Calculated properties

optB88-vdW//rev-vdW-DF2 gives the reaction RuF* → Ru* + F* on Ru(0001) precovered with 7.9 SiF per nm² (slab cell with a surface area of 1.02 nm²) (remark: the same calculation in rev-vdW-DF2 missed its lab check on clean surfaces' barriers; the layer has a lower arrangement that the search missed; the barrier may be too high, as the path starts above the reactants' lowest state; counts from the reactant's rearranged layer; the top may be too high, as its layer is in a higher form than the reactant's; the search may have missed a lower arrangement of the layer; a lower path, on which other bonds change too, may exist) a reverse barrier referenced to the products adsorbed separately of 1.85 eV and a change in transition-state energy from the clean surface, with both energies relative to the gas of 1.12 eV.
rev-vdW-DF2 gives SiMe4 adsorbed on TiN(111), with a full layer of O in the places of the next N (molecularly adsorbed at 1.08 per nm²) (remark: not checked against measurements; an idealized termination) a binding energy to the surface (negative if bound) of -0.32 eV.
r²SCAN+rVV10//rev-vdW-DF2 predicts that the reaction CoHCl* + H* → CoCl* + H2* on Co(0001) (remark: the same calculation in rev-vdW-DF2 missed its lab check; only an estimate, as no saddle converged) has a transition-state energy relative to the separately adsorbed reactants of 1.02 eV.
r²SCAN+rVV10 predicts that rutile TiO2 with 1 Sn for Ti in 8 formula units ((101) film clamped to the lattice of IrO2, space group P-1, the ideal rutile cell's axes) (remark: this method missed its lab check; for one orientation of the dopants; r2SCAN+rVV10 missed a lab check of how strain shifts anatase's soft mode; undoped rutile TiO2 comes out much too soft) has a soft-mode frequency along the a axis of 20 cm⁻¹, a frequency of the soft mode polarized along b of 20 cm⁻¹, a soft TO mode frequency for E ∥ c of 20 cm⁻¹, a relative contribution of the soft mode to the lattice dielectric constant along a of 0.92, a relative weight of the soft mode in the phonon part of the permittivity (E ∥ b) of 0.85 and a soft-mode share of the c-axis lattice permittivity of 0.37.
binary-encounter-Bethe (BEB) theory on Hartree-Fock orbitals with an ωB97M-V threshold predicts that gaseous V(SH)2 (name: bis(sulfanyl)vanadium) (remark: not checked against measurements; its ionization threshold is unsure; Hartree-Fock's electronic state may differ from DFT's) has a peak total electron-impact ionisation cross-section of 11.9 Å² and an energy of the electron-impact ionisation cross-section maximum of 62 eV.
ωB97M-V//ωB97X-D3(BJ) predicts that the SiHFI⁺ + F dissociation pathway of isolated SiHF2I⁺ (remark: not checked against measurements) has an energy of dissociation at 0 K of 4.39 eV.
RPBE//rev-vdW-DF2 gives the reaction CH3CH2C(a) → CH3CHC(a) + H(a) on δ-Ni2Si(100), Ni termination, b < a < c axis convention an ETS − EIS, with the adsorbed reactant as initial state of 0.41 eV.
ωB97M-V//ωB97X-D3(BJ) gives the gas-phase dissociative electron attachment e⁻ + NbF4(NCO) → NbF4⁻ + NCO (remark: not checked against measurements; far from the other functionals) a thermodynamic energy threshold E_thr at 0 K of 2.08 eV.
transition-state theory on HSE06-D3(BJ)//r²SCAN+rVV10 with a ωB97M-V cluster correction predicts that the reaction SiH2Cl2(g) → SiH2Cl* + Cl* (dissociative adsorption) at two bonded surface atoms (bare Si and bare Si) on H-covered Si(110) surface, apart from the reacting sites (in-plane supercell area 1.25 nm²) (remark: r2SCAN+rVV10 missed its lab check on barriers) has a lg(k/s⁻¹), adsorbed state → TS, at 800 °C of 11.3 and a lg(k/s⁻¹), adsorbed state → TS, at 1000 °C of 11.3.
rev-vdW-DF2//r²SCAN+rVV10 gives the reaction N-H* + SiMe3(NC4H8) → N-SiMe3* + pyrrolidine (first ligand exchange) on β-Si3N4(0001) with 6.0 NH2 and 6.0 NH per nm² (1.50 nm² cell) (remark: r2SCAN+rVV10 missed its lab check on barriers) a transition-state energy relative to the adsorbed state of 1.59 eV, an ETS relative to separated reactants of 1.03 eV, a backward barrier from the adsorbed products of 1.63 eV and an overall barrier height, largest energy difference between any state and a later, higher one, counting desorption of 1.59 eV.
rev-vdW-DF2 predicts that RuCl2(CO)* → RuCl2* + CO* on Ru/Si-terminated RuSi(110) with the CsCl structure has a Ru-C separation at the saddle point for the dissociating bond of 2.13 Å, a rigid-slab imaginary frequency at the first-order saddle point, given as a positive number of 88 cm⁻¹, a Bader charge on the adsorbate in the transition state (net) of -1.11 e and a ZPE(TS) − ZPE(reactant state) of -0.04 eV.
PBE0-D3(BJ) on a saddle from the learned potential OrbMol-v2 gives the gas-phase oxidative addition Ir(MeCp) + H2 → IrH2(MeCp) (remark: not checked against measurements; DFT didn't confirm this saddle; strong spin-orbit coupling is left out) a transition-state electronic energy relative to the separated reactants (triplet path) of 4.1 kJ/mol.